Q: What does DFT (r2SCAN) give for Na2S3 (disodium trisulfide) (C2/c)?
A: The ΔE(VB1–VB2) is 0.62 eV.

Task: estimate the DFT (r2SCAN) result for K3Na2LiTeO6 (Cc).
Answer: ΔE(VB1–VB2) 0.00 eV

Task: estimate the DFT (r2SCAN) result for Bi2WO6 (C2/m).
Answer: ΔE(VB1–VB2) 0.03 eV

Q: What does r2SCAN+rVV10 give for Cs5H3At2 (C2/m)?
A: The ΔE(VB1–VB2) is 0.19 eV.